Zr6B3N2 (space group C2/m) by r²SCAN => avg. distance from Zr to its 5 NNs 2.374 Å
ZrTa3Si4C8 (space group P1) by r²SCAN => avg. distance from Zr to its 5 NNs 2.251 Å
ZrAlNb$_2$C$_3$ (space group Cm, No. 8) by r²SCAN => avg. distance from Zr to its 5 NNs 2.316 Å, avg. distance from Al to its 5 NNs 2.192 Å
HfZr$_7$N$_8$O$_4$ (space group Imm2, No. 44) by HSE06 => avg. distance from Zr to its 5 NNs 2.113 Å